Simulation summary

Ba1 Cd1 Na1 Sb1 (F-43m) | LDA | enthalpy of formation -0.52 eV per atom
Pb1 S6 Zn5 (P3m1) | PBEsol | enthalpy of formation -0.71 eV per atom
MgZnLa2In2 (Cmcm) | PET-OMat-S (machine-learned potential) | enthalpy of formation -0.35 eV per atom
C1 Eu2 N2 O2 (P-3m1) | PBEsol | enthalpy of formation -1.84 eV per atom
Ba1 Si1 Zn3 (P4/nmm) | LDA (remark: doubtful: it includes the strain energy of another functional's geometry) | enthalpy of formation -0.17 eV per atom
ordered MgS0.25Se0.75 (Pmm2) | LDA (remark: doubtful: it includes the strain energy of another functional's geometry) | enthalpy of formation -1.23 eV per atom
Al1 Ga3 Se3 Te1 (P3m1) | rev-vdW-DF2 | enthalpy of formation -0.51 eV per atom
double perovskite Ba2FeMoO6 (Fm-3m) | PBEsol | enthalpy of formation -2.36 eV per atom
Au3 Hf2 Rh1 (P4mm) | OFR2 | enthalpy of formation -0.71 eV per atom
Cu2 O3 Pb1 (Pmmn) | LDA (remark: doubtful: it includes the strain energy of another functional's geometry) | enthalpy of formation -0.87 eV per atom
Ag1 Ge2 Pd1 Pt4 (Cm) | r2SCAN (remark: doubtful: it includes the strain energy of another functional's geometry) | enthalpy of formation -0.26 eV per atom
RbTaCl6 (C2/m) | r2SCAN | enthalpy of formation -1.80 eV per atom [experimental value: RbTaCl6 (phase not stated): formation enthalpy = -1.767 eV/atom (single crystal, 298 K)]